Simulation summary

tantalum niobium germanide (Ta4NbGe) (Amm2, no. 38) was studied in DFT-LDA (remark: doubtful: it includes the strain energy of another functional's geometry), where its energy of mixing from Nb5Ge and Ta5Ge in the Cmmm structure equals 3.453 meV/atom. Within OFR2, tantalum niobium germanide (Ta3Nb2Ge) (Cmmm, no. 65) (remark: doubtful: it includes the strain energy of another functional's geometry) is found to have an energy of mixing from Nb5Ge and Ta5Ge in the Cmmm structure of 3.271 meV/atom.